| compound | space group | case | functional | remark | result |
|---|---|---|---|---|---|
| zincblende ZnSe | F-43m | (N_Se + In_Zn) complex, charge 0, C3v symmetry, local vibrational mode: the highest of 2, mainly a stretch of In-N | r²SCAN | - | harmonic wavenumber shift Δν for ¹⁵N-for-¹⁴N substitution at the defect's nitrogen atom -17.3 cm-1 |
| hydrogen interstitial defect in a-In-W-O, In/W = 14/1 | - | - | DD-PBE0 | a learned potential made the glass; the activation energy is too high, to judge by measurements on In-Ga-Zn oxides | σEm,LR over samples, from the deepest site, q = +1 0.17 eV |
| α-cristobalite SiO2(101) surface with 4.9 single silanol groups per nm² | - | band of the antisymmetric N-C stretch of CH3 bonded to N (3 modes per cell) at the reacting site after the step Zn-O-H* + Hf(NMe2)4 → Zn-O-Hf(NMe2)3* + HNMe2 (earlier: ZnMe2 binds at O-H and loses Me as CH4, then H2O replaces the grafted group's Me with OH, releasing CH4), 1.6 nm² cell | r²SCAN+rVV10 | the product may have lower forms | average length of the bonds undergoing the stretching vibration 1.455 Å; k∥ (Cartesian, interatomic, along the bond) 20.1 eV/Å²; relative contribution of the named vibration to the band 78 % |
| an N dangling bond (backed by three Ga) near the interface of Al2O3 on GaN(0001) | - | 1.0 Å into the GaN from interface 2, the N face, (000-1), of GaN against Al2O3, total charge 0, reaction: N-H + H′2 → N-H′ + HH′ | RPBE + transition-state theory with a kT/h prefactor | one path at one site in one model; not checked against measurements | lg(kf/s⁻¹), ZPE-corrected, at 125 °C -22.5; lg(kf/s⁻¹), ZPE-corrected, at 400 °C -7.8; log10(k_reverse [s⁻¹]) at 125 °C, incl. ZPE -22.4; log10(k_reverse [s⁻¹]) at 400 °C, incl. ZPE -7.8 |